{"formula": "TaNbW2O8 (tantalum niobium tungsten oxide)", "sg": "Cmm2", "xc": "PET-OMAD-S (machine-learned potential)", "G_VRH [GPa]": 114.4, "Hill-averaged Young's modulus [GPa]": 299.5, "Poisson's ratio from the Hill-averaged bulk and shear moduli": 0.309, "longitudinal sound velocity vl (polycrystalline) [km s⁻¹]": 6.660, "polycrystalline transverse sound velocity [km s⁻¹]": 3.502, "Debye temperature (elastic) [K]": 517.9}
{"formula": "Pd", "sg": "Fm-3m", "xc": "EAM (force field)", "G_VRH [GPa]": 49.37, "Hill-averaged Young's modulus [GPa]": 136.6, "C11 [GPa]": 232.8, "C12 [GPa]": 175.7, "C44 [GPa]": 71.29, "Poisson's ratio from the Hill-averaged bulk and shear moduli": 0.383, "measured": "shear modulus = 46 GPa, Young's modulus = 113 GPa (291 K), C11 = 234.1 GPa (fcc, 0 K), C12 = 176.1 GPa (fcc, 0 K), C44 = 71.7 GPa (single crystal, 300 K, adiabatic), Poisson's ratio = 0.39 (fcc)"}
{"formula": "NaH3SO5", "sg": "Cc", "xc": "PBEsol", "G_VRH [GPa]": 12.67, "Hill-averaged Young's modulus [GPa]": 32.60, "Poisson's ratio from the Hill-averaged bulk and shear moduli": 0.286, "longitudinal sound velocity vl (polycrystalline) [km s⁻¹]": 4.460, "polycrystalline transverse sound velocity [km s⁻¹]": 2.441, "Debye temperature (elastic) [K]": 366.8}
{"formula": "Zr3WO8 (zirconium tungsten oxide)", "sg": "P1", "xc": "PET-OMat-S (machine-learned potential)", "G_VRH [GPa]": 88.94, "Hill-averaged Young's modulus [GPa]": 232.0, "largest normal-mode wavenumber at the simulation cell's Brillouin-zone center [cm-1]": 706.1, "Poisson's ratio from the Hill-averaged bulk and shear moduli": 0.304, "longitudinal sound velocity vl (polycrystalline) [km s⁻¹]": 6.832, "polycrystalline transverse sound velocity [km s⁻¹]": 3.623}
{"formula": "InGa2AlSb4 (indium gallium aluminum antimonide)", "sg": "Cm", "xc": "r2SCAN", "G_VRH [GPa]": 30.49, "Hill-averaged Young's modulus [GPa]": 76.45, "largest normal-mode wavenumber at the simulation cell's Brillouin-zone center [cm-1]": 311.5, "Poisson's ratio from the Hill-averaged bulk and shear moduli": 0.254, "Vickers hardness (empirical model) [GPa]": 4.603, "longitudinal sound velocity vl (polycrystalline) [km s⁻¹]": 4.208}
{"formula": "Si4GeSn3", "sg": "P2", "xc": "GFN1-xTB (tight binding)", "G_VRH [GPa]": 22.38, "Hill-averaged Young's modulus [GPa]": 60.61, "Poisson's ratio from the Hill-averaged bulk and shear moduli": 0.354, "Vickers hardness (empirical model) [GPa]": 3.380}
{"formula": "Al2ZnMgSc2O8", "sg": "Imm2", "xc": "rigid-ion Morse (force field)", "G_VRH [GPa]": 79.33, "Hill-averaged Young's modulus [GPa]": 208.5, "largest normal-mode wavenumber at the simulation cell's Brillouin-zone center [cm-1]": 850.7, "mixing enthalpy with respect to Imma ScZnAlO4 and Imma ScMgAlO4 [meV atom⁻¹]": 0.096}
{"formula": "Ba2HF3", "sg": "R3m", "xc": "PET-MAD-S 1.6 (machine-learned potential)", "G_VRH [GPa]": 27.19, "Hill-averaged Young's modulus [GPa]": 69.40, "C11 [GPa]": 89.80, "C12 [GPa]": 33.90, "C13 [GPa]": 31.23, "C33 [GPa]": 92.28}
{"formula": "K4AgAuP2 (potassium silver gold phosphide)", "sg": "C2/m", "xc": "PBE+D3(BJ)", "G_VRH [GPa]": 15.04, "Hill-averaged Young's modulus [GPa]": 38.86, "largest normal-mode wavenumber at the simulation cell's Brillouin-zone center [cm-1]": 307.8, "Poisson's ratio from the Hill-averaged bulk and shear moduli": 0.292, "longitudinal sound velocity vl (polycrystalline) [km s⁻¹]": 3.548, "polycrystalline transverse sound velocity [km s⁻¹]": 1.923}
{"formula": "YNbO4 (yttrium niobium oxide)", "sg": "P21", "xc": "MACE-MPA-0 (machine-learned potential)", "G_VRH [GPa]": 63.26, "Hill-averaged Young's modulus [GPa]": 163.1}
{"formula": "intermetallic Fe4Co2NiPd", "sg": "Pmma", "xc": "EAM (force field)", "G_VRH [GPa]": 43.01, "Hill-averaged Young's modulus [GPa]": 117.4, "largest normal-mode wavenumber at the simulation cell's Brillouin-zone center [cm-1]": 277.5, "Poisson's ratio from the Hill-averaged bulk and shear moduli": 0.365, "longitudinal sound velocity vl (polycrystalline) [km s⁻¹]": 4.797, "polycrystalline transverse sound velocity [km s⁻¹]": 2.212}
{"formula": "ZnMgSi2O6", "sg": "R3", "xc": "MACE-MPA-0 (machine-learned potential)", "G_VRH [GPa]": 89.53, "Hill-averaged Young's modulus [GPa]": 230.1, "C11 [GPa]": 392.2, "C12 [GPa]": 142.0, "C13 [GPa]": 71.86, "C33 [GPa]": 288.1}
{"formula": "KLaC2O6", "sg": "Cm", "xc": "MACE-MPA-0+D3(BJ) (machine-learned potential)", "G_VRH [GPa]": 18.66, "Hill-averaged Young's modulus [GPa]": 46.74, "Poisson's ratio from the Hill-averaged bulk and shear moduli": 0.253, "longitudinal sound velocity vl (polycrystalline) [km s⁻¹]": 3.974, "polycrystalline transverse sound velocity [km s⁻¹]": 2.286, "Debye temperature (elastic) [K]": 314.6}
{"formula": "TiVSi4 (titanium vanadium silicide)", "sg": "P2/c", "xc": "MACE-MPA-0 (machine-learned potential)", "G_VRH [GPa]": 113.3, "Hill-averaged Young's modulus [GPa]": 275.5, "Poisson's ratio from the Hill-averaged bulk and shear moduli": 0.216, "longitudinal sound velocity vl (polycrystalline) [km s⁻¹]": 8.411, "polycrystalline transverse sound velocity [km s⁻¹]": 5.063, "Debye temperature (elastic) [K]": 705.0}
{"formula": "Sn2GeSeTe2", "sg": "P3m1", "xc": "PET-MAD-S 1.6 (machine-learned potential)", "G_VRH [GPa]": 18.17, "Hill-averaged Young's modulus [GPa]": 44.72, "C11 [GPa]": 66.96, "C12 [GPa]": 16.27, "C13 [GPa]": 20.02, "C33 [GPa]": 26.43}
{"formula": "InAl5As5P", "sg": "Cm", "xc": "MACE-MPA-0+D3(BJ) (machine-learned potential)", "G_VRH [GPa]": 34.17, "Hill-averaged Young's modulus [GPa]": 90.60, "largest normal-mode wavenumber at the simulation cell's Brillouin-zone center [cm-1]": 416.1, "mixing enthalpy with respect to Cm Al5InP6 and Cm Al5InAs6 [meV atom⁻¹]": -3.281}